{"formula": "ScInAlN3", "sg": "No. 156", "xc": "DFT-LDA", "cell parameter a [Å]": 3.099, "cell length c [Å]": 7.553, "ρ_calc [g/cm3]": 6.048, "mean nearest-neighbour distance [Å]": 2.155}